DFT results

We ran GGA-PBEsol on a neutral vacancy on the Ni sublattice (8-fold site) in Pt<sub>2</sub>Ni<sub>3</sub>Al<sub>5</sub> intermetallic (space group P4/mmm) (40 atoms/cell) and found that its density of electronic states g(E) within roughly 0.4 eV on either side of the Fermi level is 0.400 states/eV per atom.

We ran HSE on Ga substituting for Sc in Sc6TeO12 (space group R-3) (1 in 12) and found that its substitution energy E<sub>sub</sub> is 5.09 eV.

We ran HISS on the (001) surface plane of Ca<sub>4</sub>Mg intermetallic (space group P-42<sub>1</sub>c) (7.7 Å thin film) (remark: doubtful: the k-mesh, or the interpolation on it, may be too coarse) and found that its work function φ is 2.73 eV.

When a Cd-for-Al substitution (14-fold site) in LaCu<sub>4</sub>Al<sub>8</sub> intermetallic (space group C2/m) (1 out of 16) is calculated with r²SCAN, the density of electronic states g(E) within roughly 0.4 eV on either side of the Fermi level is 0.250 states/eV per atom.

When the (110) surface plane of cesium indium chromium iodide (Cs<sub>2</sub>InCrI<sub>6</sub>) (space group Fm-3m) (16.6 Å thin film) is calculated with HISS (remark: not the ground state; doubtful: the k-mesh, or the interpolation on it, may be too coarse), the computed energy band gap is 1.13 eV.

We ran r²SCAN on an Ir-for-Co substitution (site 3 of 3) in Co<sub>3</sub>PtAl<sub>4</sub> intermetallic (space group P4/mmm) (1 out of 12) and found that its cell length a is 3.985 Å, its cell parameter along the c axis is 6.172 Å, its ⟨d⟩ from the doped site to its 8 NNs is 2.515 Å and its change in cell volume per atom is 1.420 %.

When a Sc-for-Ba substitution in cubic barium zirconate (1 out of 8) is calculated with LDA (remark: doubtful), the total magnetic moment per cell is 0.318 Bohr magnetons and the largest local magnetic moment (spin contribution) is 0.189 Bohr magnetons.

When a Sc-for-Ca substitution in BaCaLa<sub>2</sub>Rh intermetallic (space group P2/m) (1 out of 6) is calculated with r²SCAN, the cell length a is 5.639 Å, the cell length b is 5.640 Å, the cell parameter along the c axis is 5.978 Å, the ⟨d⟩ from the doped site to its 2 NNs is 2.785 Å and the change in cell volume per atom is -1.537 %.

When the (010) surface of MgCdTe2 (space group C2/m) (4.2 Å film) is calculated with GGA-PBEsol, the specific surface energy is 0.33 J/m².

We ran GGA-PBEsol on cesium lithium aluminum chloride (Cs<sub>2</sub>LiAlCl<sub>6</sub>) (space group P-3m1) and found that its C<sub>13</sub> is 2.42 GPa, its C<sub>33</sub> is 40.60 GPa, its C<sub>44</sub> is 3.50 GPa and its ν (Hill average) is 0.277.

We ran GGA-PBEsol on SrAu<sub>3</sub>Ga intermetallic (space group P4/nmm) and found that its density of electronic states g(E) within roughly 0.4 eV on either side of the Fermi level is 0.340 states/eV per atom.

When the Al<sub>2</sub>BPAs<sub>2</sub>(11-20) surface (space group P3m1) (5.6 Å thin film) is calculated with vdW-DF, the ionisation energy is 4.68 eV.